Simulation summary

formula; symmetry; system; theory; remark; vertical emission energy if radiative (hole capture at charge -1) [eV]; vertical photoionization energy (hole release from charge 0) [eV]
monoclinic HfO2; P21/c, #14; substitutional iridium on the hafnium site (Ir_Hf), net spin 1 μB at charge 0 and 0 μB at charge -1; HSE06 hybrid DFT; "the host also self-traps holes; such energies were too low in their lab check"; 1.76; 3.48